[DFT (r2SCAN)] SrGeN₂O₈ in C2/m: electron band mass = 0.66 m_0